Compound	Space group	Functional	Remark	Result
Na2IrO4	Pbam	r2SCAN	the magnetic order is undecided	largest atomic moment 0.36 μB; magnetisation 0.14 T; size of the spin polarisation at Fermi level 100 %; lead of parallel spins over the best other order 3 meV per magnetic atom
Lu2Mn3Ir	P63/mmc	r2SCAN	-	largest atomic moment 3.49 μB; magnetisation 0.00 T; size of the spin polarisation at Fermi level 0.0 %; lead of parallel spins over the best other order -211 meV per magnetic atom
CaMn4Zn4Ge4	Imm2	r2SCAN	-	largest atomic moment 3.46 μB; magnetisation 0.00 T; size of the spin polarisation at Fermi level 0.0 %; lead of parallel spins over the best other order -8 meV per magnetic atom
AgFeIn4O8	F-43m	r2SCAN+U	-	largest atomic moment 3.93 μB; magnetisation 0.00 T; lead of parallel spins over the best other order -12.6 meV per magnetic atom
Cr6ZnAs6Te	R3m	r2SCAN	-	largest atomic moment 3.01 μB; magnetisation 0.01 T; size of the spin polarisation at Fermi level 61 %; lead of parallel spins over the best other order -44.6 meV per magnetic atom
VWCl6	P-31m	r2SCAN+U+rVV10	-	largest atomic moment 1.91 μB; magnetisation 0.00 T; lead of parallel spins over the best other order -8.6 meV per magnetic atom
ScVGe	I4/mmm	r2SCAN	-	largest atomic moment 0.19 μB; magnetisation 0.00 T; size of the spin polarisation at Fermi level 0.0 %; lead of parallel spins over the best other order -6.7 meV per magnetic atom
HfFeNi2B2	Cmmm	r2SCAN	-	largest atomic moment 0.98 μB; magnetisation 0.00 T; size of the spin polarisation at Fermi level 0.0 %; lead of parallel spins over the best other order -26 meV per magnetic atom